Simulation summary

| compound | symmetry | method | result |
|---|---|---|---|
| orthorhombic Cs4MgCdSe4 | I222 | r2SCAN+rVV10 | formation energy -1.36 eV atom⁻¹ |
| rhombohedral MgS2 | R-3m | HSEsol | formation energy -0.98 eV atom⁻¹ |
| orthorhombic K2Mn3CuP3 | Ama2 | DFT-r2SCAN | atomic volume 19.9 Å^3/atom |
| tetragonal SrNi12 | I4/mmm | DFT-r2SCAN | atomic volume 12.3 Å^3/atom |